{"compound": "tetragonal RbRh2As2", "space_group": "I4/mmm, No. 139", "method": "r2SCAN", "net magnetic moment μ [Bohr magnetons per atom]": 0.00}
{"compound": "tetragonal Mg4VO5", "space_group": "I4/mmm, No. 139", "method": "r²SCAN+U", "net magnetic moment μ [Bohr magnetons per atom]": 0.00}
{"compound": "Hf4AsN4Br2", "space_group": "R3m", "method": "r²SCAN+D4", "net magnetic moment μ [Bohr magnetons per atom]": 0.00}
{"compound": "tetragonal barium orthotellurate", "space_group": "I4/m, No. 87", "method": "r2SCAN", "net magnetic moment μ [Bohr magnetons per atom]": 0.00}